| Compound | Space group | Functional | Remark | Computed band-gap energy [eV] |
|---|---|---|---|---|
| monoclinic InAlGa₆As₇Sb | Cm | GGA-PBEsol | - | 0.21 |
| Si5C3 | I-42m | GGA-PBEsol | doubtful: the gap is so narrow that the bands may be crossed or inverted | 0.05 |